formula  case  theory  remark  result
bare monoclinic HfO2(001) substrate  ordered monolayer of the carboxylic acid C13H26O2 (R-COOH → RCOO* + H*, R = dodecyl, H* on a surface anion), 2.53 molecules per square nanometre, with 2 in the computational cell  rev-vdW-DF2  this kind of calculation missed its lab check; includes a rearrangement of the surface  monolayer thickness d between the uppermost atoms of the uncoated substrate and of the molecules, neglecting H 9.4 angstrom
one N2 molecule on free-standing monolayer h-BN with a ten-atom hole (two fused rings) whose 8 rim atoms each carry one H  the relaxed defect's two sides differ, and one is called the upper  r2SCAN+rVV10  -  ΔZPVE at the translocation transition state (free gas as reference) 0.023 eV